| compound | symmetry | functional | result |
|---|---|---|---|
| C11H7N | P2_1 | r2SCAN+rVV10 | effective mass of holes at 2° to the bc-plane normal 1.4 m_e; effective hole mass along a direction tilted 2° from the c axis 3.7 m_e |
| MoZnKF6 | Imma | r2SCAN+U | hole effective mass along the c axis 23 m_e; a-axis hole mass m_h,a 35 m_e; hole mass along the b-axis 46 m_e |
| In3K2CsF12 | R-3m | r²SCAN | in-plane (ab) hole effective mass 12 m_e; hole effective mass along the c axis 9.1 m_e |
| WCoTeO6 | P2_12_12 | r2SCAN+U+rVV10 | hole mass along the b-axis 2.9 m_e; a-axis hole mass m_h,a 3.1 m_e; hole effective mass along the c axis 29 m_e |
| C9H16N2O6 | Cc | r2SCAN+rVV10 | effective mass of holes at 17° to the ab-plane normal 4.6 m_e; hole mass along the b-axis 11 m_e; effective mass of holes at 17° to the a-axis 14 m_e |
| TlK5F8 | I-4 | r²SCAN | in-plane (ab) hole effective mass 8.5 m_e |
| ZnSbAsO6 | P-31c | r²SCAN | in-plane (ab) hole effective mass 14 m_e; hole effective mass along the c axis 2.0 m_e |
| RaCo3V2O8(OH)2 | R-3m | r2SCAN+U | in-plane (ab) hole effective mass 1.3 m_e; hole effective mass along the c axis 46 m_e |